First-principles data

- rutile TiO2/ZrO2 (101) superlattice, period: 2 + 2 cation planes, stress: zero, space group: P21/c: PBEsol (remark: not checked against measurements) lowest optical phonon frequency ω(Γ) for the 48-atom cell with no LO-TO correction 81 cm⁻¹, highest long-wavelength optical phonon frequency (48-atom cell, no longitudinal-transverse splitting) 783 cm⁻¹
- perovskite SrTiO3 with 6 Ba for Sr and 6 Hf for Ti in 8 formula units, one quasi-random cell, stress-free, space group Cm: PBEsol (remark: not checked against measurements) lowest optical phonon frequency ω(Γ) for the 40-atom cell with no LO-TO correction 55 cm⁻¹, highest long-wavelength optical phonon frequency (40-atom cell, no longitudinal-transverse splitting) 829 cm⁻¹
- rutile TiO2/SnO2 (101) superlattice, alternating 1 and 3 cation planes, zero stress, space group Pc: PBEsol (remark: not checked against measurements) lowest optical phonon frequency ω(Γ) for the 48-atom cell with no LO-TO correction 94 cm⁻¹, highest long-wavelength optical phonon frequency (48-atom cell, no longitudinal-transverse splitting) 753 cm⁻¹
- rock-salt MgO:B with 2 B_Mg and 1 Mg vacancy in 16 formula units, lowest-energy configuration found, zero stress, space group Fmm2: PBEsol (remark: not checked against measurements) lowest optical phonon frequency ω(Γ) for the 31-atom cell with no LO-TO correction 172 cm⁻¹, highest long-wavelength optical phonon frequency (31-atom cell, no longitudinal-transverse splitting) 1253 cm⁻¹
- rock-salt MgO with 2 Sc for Mg and 1 Mg vacancy in 16 formula units, lowest arrangement found, stress-free, space group Fmm2: PBEsol (remark: not checked against measurements) lowest optical phonon frequency ω(Γ) for the 31-atom cell with no LO-TO correction 200 cm⁻¹, highest long-wavelength optical phonon frequency (31-atom cell, no longitudinal-transverse splitting) 635 cm⁻¹
- perovskite BaZrO3 with 1 Y for Zr and 1 interstitial H in 8 formula units, lowest arrangement found, stress-free, space group P1: PBEsol (remark: not checked against measurements) lowest optical phonon frequency ω(Γ) for the 41-atom cell with no LO-TO correction 45 cm⁻¹, highest long-wavelength optical phonon frequency (41-atom cell, no longitudinal-transverse splitting) 3168 cm⁻¹
- RP-structured Sr4Hf3O10, (001)-oriented film under 0% biaxial strain, space group P21/c: PBEsol (remark: not checked against measurements; the Ruddlesden-Popper cell can't hold tilts that may lower it) lowest optical phonon frequency ω(Γ) for the 34-atom cell with no LO-TO correction 58 cm⁻¹, highest long-wavelength optical phonon frequency (34-atom cell, no longitudinal-transverse splitting) 805 cm⁻¹
- perovskite SrTiO3 with 4 Ba for Sr in 8 formula units, one quasi-random cell, (111) film at 0% biaxial strain, space group Cc: PBEsol (remark: not checked against measurements; for one orientation of the dopants) lowest optical phonon frequency ω(Γ) for the 40-atom cell with no LO-TO correction 90 cm⁻¹, highest long-wavelength optical phonon frequency (40-atom cell, no longitudinal-transverse splitting) 798 cm⁻¹
- perovskite CaTiO3 with 1 Zn for Ti and 1 O vacancy in 8 formula units, lowest arrangement found, stress-free, space group P1: PBEsol (remark: not checked against measurements) lowest optical phonon frequency ω(Γ) for the 39-atom cell with no LO-TO correction 53 cm⁻¹, highest long-wavelength optical phonon frequency (39-atom cell, no longitudinal-transverse splitting) 848 cm⁻¹